Simulation summary

- corundum-type In2O3 in R-3c: HSE06@PBE theoretical minimum direct energy gap 2.458 eV [experiment: In2O3 (cubic, Ia-3): band gap = 2.8 eV]